Calculated properties

orthorhombic RhPtSb(013) surface (space group Pnma)
functional: DFT-r2SCAN
surface energy: 1.19 J m⁻²

monoclinic ScHf₃C₄(102) surface (space group P2/m)
functional: DFT-r2SCAN
surface energy: 1.72 J m⁻²

monoclinic InVTe₂O₈(100) surface (space group P2₁/c)
functional: r2SCAN+rVV10
surface energy: 0.29 J m⁻²

orthorhombic Hf₈Tl₃Pb₃B₄Bi₂(010) surface (space group Pmm2)
functional: r2SCAN+rVV10
surface energy: 0.48 J m⁻²

Bi2Sn2O7 (space group Cc), (001) surface
functional: DFT-r2SCAN
remark: may be polar
surface energy: 1.16 J m⁻²

hexagonal Hf₂BP(10-10) surface (space group P6₃/mmc)
functional: DFT-r2SCAN
surface energy: 1.89 J m⁻²

monoclinic OsSbP(001) surface (space group P2₁/c)
functional: DFT-r2SCAN
surface energy: 1.34 J m⁻²

Zr2N (space group I41/amd), (101) surface
functional: DFT-PBEsol
surface energy: 2.34 J m⁻²

monoclinic Ni₃Pd₄(31-1) surface (space group C2/m)
functional: DFT-r2SCAN
surface energy: 1.55 J m⁻²

tetragonal LiInI₂(101) surface (space group I-42d)
functional: r2SCAN+rVV10
remark: perhaps lowered by a distortion
surface energy: 0.18 J m⁻²

orthorhombic Ba₃AgCu₂S₃F₃(302) surface (space group Pmmn)
functional: DFT-r2SCAN
surface energy: 0.47 J m⁻²

VZn (space group Cmme), (001) surface
functional: DFT-r2SCAN
surface energy: 0.85 J m⁻²

NaFe(CO3)(SeO3) (space group R3), (01-12) surface
functional: r2SCAN+U
surface energy: 0.33 J m⁻²

Zn2Ge3O8 (space group Cc), (11-2) surface
functional: DFT-r2SCAN
remark: may be polar
surface energy: 1.22 J m⁻²

Dy3Os4Zn5Al7 (space group P63/mmc), (11-20) surface
functional: DFT-r2SCAN
surface energy: 1.50 J m⁻²

tetragonal Zr₅AgIn₂(112) surface (space group I4/mcm)
functional: DFT-r2SCAN
surface energy: 1.58 J m⁻²

monoclinic Hg₃Cd₈MoTe₈Se₄(110) surface (space group Cm)
functional: r2SCAN+rVV10
surface energy: 0.31 J m⁻²

orthorhombic CdSiN₂(110) surface (space group Pna2₁)
functional: DFT-r2SCAN
surface energy: 1.75 J m⁻²

tetragonal AgAu₂TaTe₄(110) surface (space group P-42m)
functional: r2SCAN+rVV10
surface energy: 0.55 J m⁻²

orthorhombic SrLa₄NiS₄(010) surface (space group Cmcm), ISPIN = 1
functional: DFT-r2SCAN
surface energy: 0.44 J m⁻²

monoclinic KSc₃O₅(31-3) surface (space group C2/m)
functional: r2SCAN+rVV10
surface energy: 0.84 J m⁻²

tetragonal Mg₈MoCd₇AlSn₁₅As₃₂(111) surface (space group P-4)
functional: r2SCAN+rVV10
remark: may be polar
surface energy: 0.74 J m⁻²

rhombohedral CoPdPt₂(0001) surface (space group R-3m)
functional: DFT-r2SCAN
surface energy: 1.34 J m⁻²

monoclinic Cs₂Cu₂MgI₆(100) surface (space group P2₁/m)
functional: r2SCAN+rVV10
surface energy: 0.21 J m⁻²

Mg27Cd8SnTe36 (space group Pm), (010) surface
functional: DFT-r2SCAN
surface energy: 0.30 J m⁻²

cubic Ba₆Mg₂₃(111) surface (space group Fm-3m)
functional: DFT-PBEsol
surface energy: 0.62 J m⁻²

orthorhombic YHf₂GaN(001) surface (space group Cmcm)
functional: DFT-r2SCAN
surface energy: 1.58 J m⁻²

CaCdZn2F8 (space group I-4), (114) surface
functional: DFT-r2SCAN
surface energy: 0.65 J m⁻²

tetragonal Cs₂(N₃)I(111) surface (space group I4/mmm)
functional: r2SCAN+rVV10
surface energy: 0.29 J m⁻²

rhombohedral Zr₃N₂(01-12) surface (space group R-3c)
functional: DFT-r2SCAN
surface energy: 2.00 J m⁻²

orthorhombic Ti₂TaSiB₂(021) surface (space group Cmcm)
functional: DFT-r2SCAN
surface energy: 2.64 J m⁻²

trigonal Tl₂WO₄(01-12) surface (space group P-3m1)
functional: r2SCAN+rVV10
surface energy: 0.28 J m⁻²